With r²SCAN+rVV10, we obtain for Ca4SSe3 (P4/mmm, #123) a volume of 25 Å³/atom.
With r2SCAN, we obtain for MoV6 (R-3, #148) a volume of 14 Å³/atom.
Calculations on Ag6Au5Sn (Immm, #71) with r2SCAN yield a volume of 18 Å³/atom.
Calculations on LaNi5Sn2 (Immm, #71) with r2SCAN yield a volume of 17 Å³/atom.
With r2SCAN, we obtain for In3Na4O8Pt (C2/m, #12) a volume of 12 Å³/atom.
Calculations on Sn3B4O9 (P21/c) with r2SCAN yield a volume of 13 Å³/atom.
With r2SCAN, we obtain for Ga3PtSc4 (P4/mmm, #123) a volume of 18 Å³/atom.
With r2SCAN, we obtain for BaF4Pd (Fddd, #70) a volume of 17 Å³/atom.
Calculations on V4Rh5Zn (P4/mmm) with r2SCAN yield a volume of 14 Å³/atom.
With r2SCAN, we obtain for Ba3Sr (Immm, #71) a volume of 64 Å³/atom.
Calculations on CeAcB12 (P4/mmm) with r2SCAN yield a volume of 10 Å³/atom.
Calculations on Ge3Pd4Sn (Pm, #6) with r2SCAN yield a volume of 17 Å³/atom.
With r2SCAN, we obtain for FeTa4Se8 (P63/mmc) a volume of 21 Å³/atom.
With r²SCAN+rVV10, we obtain for S3Sb8 (R-3m, #166) a volume of 28 Å³/atom.
With r2SCAN, we obtain for CaYAu3 (Cmcm) a volume of 23 Å³/atom.
With r2SCAN, we obtain for NiRhZr2 (P21/m, #11) a volume of 17 Å³/atom.
With r2SCAN, we obtain for Ca2Ag5Al4 (Fmmm) a volume of 21 Å³/atom.
Calculations on Ge2In2Sr (P-3m1, #164) with r2SCAN yield a volume of 27 Å³/atom.
Calculations on Ga2InMg (Pmmn, #59) with r2SCAN yield a volume of 20 Å³/atom.
With r2SCAN, we obtain for AsLiNPa (P4/nmm, #129) a volume of 17 Å³/atom.
With r2SCAN, we obtain for Ti4Ir5Al (P4/mmm) a volume of 15 Å³/atom.
Calculations on Pt3RhV2 (Pmm2, #25) with r2SCAN yield a volume of 14 Å³/atom.
With r2SCAN, we obtain for CuNa4O3 (Cc, #9) a volume of 14 Å³/atom.
Calculations on Na6MgH8 (Fm-3m) with r2SCAN yield a volume of 14 Å³/atom.
With r2SCAN, we obtain for KO4PbV (Pnma, #62) a volume of 16 Å³/atom.
With r2SCAN, we obtain for Ce2CoMnO2Sb2 (Pm, #6) a volume of 20 Å³/atom.
Calculations on Sc6ON2 (C2/m) with r2SCAN yield a volume of 16 Å³/atom.
With r²SCAN+rVV10, we obtain for Dy2K3PmSe6 (C2/m, #12) a volume of 29 Å³/atom.
With r2SCAN, we obtain for BaIrSr6 (C2/c, #15) a volume of 51 Å³/atom.
With r2SCAN, we obtain for AgGaLa2S5 (Cmc21, #36) a volume of 22 Å³/atom.
Calculations on AuS4Ta2 (Imm2, #44) with r2SCAN yield a volume of 21 Å³/atom.
With r2SCAN, we obtain for Ag2Ga (Cmc21, #36) a volume of 17 Å³/atom.